DFT results

DFT (r2SCAN) run on (111) trirutile-type NiTa2O6 surface finished: surface formation energy = 1.35 J/m²
r2SCAN+rVV10 run on Mo5Cr11 in Pm, (10-2) surface finished: surface formation energy = 3.17 J/m²
r2SCAN+rVV10 run on (31-2) Sc4SbTe4 surface in C2/m, monoclinic finished: surface formation energy = 0.55 J/m²
DFT (r2SCAN) run on CoGa in P21, (10-1) surface finished: surface formation energy = 1.64 J/m²
DFT (r2SCAN) run on Y2SiP in Cmcm, (101) surface finished: surface formation energy = 0.94 J/m²
DFT (r2SCAN) run on (103) CaCo2Si2 surface in I4/mmm, tetragonal, spin polarization neglected finished: surface formation energy = 1.60 J/m²
DFT (r2SCAN) run on (111) LuSi2 surface in Cmcm, orthorhombic finished: surface formation energy = 0.81 J/m²
DFT (r2SCAN) run on (131) Y3CBi surface in Cmcm, orthorhombic finished: surface formation energy = 0.83 J/m²